Simulation summary

We ran DFT-PBEsol on neutral molybdenum on the titanium site (site 1 of 2) in TiMoSiC3 (P3m1, trigonal) (vs. pure elements, 48 atoms/cell) and found that its defect formation energy is 1.84 eV.

We ran DFT (r2SCAN) on the (100) surface of Fe3Pt4Ni2 (C2/m) (15.7 Å film) and found that its net moment is 1.43 μB per atom.